compound & space group & case & functional & remark & specific surface energy [J m⁻²] \\
\hline
Pb3Sn2S2Se3 & R-3m & (11-20) surface, 6.4 Å film & DFT (PBE) & - & 0.45 \\
zinc-blende HgSe & F-43m & (110) surface, 4.3 Å film & rSCAN & doubtful: it includes the strain energy of another functional's geometry & 0.16 \\
AgTlSe & Pnma & (010) surface, 11.5 Å film & r²SCAN+SOC & doubtful: it includes the strain energy of another functional's geometry & 0.30 \\
tetragonal Co$_{2}$GaAl(110) surface & P4/mmm & 4.1 Å thick layer & DFT (LDA) & doubtful: it includes the strain energy of another functional's geometry & 2.52 \\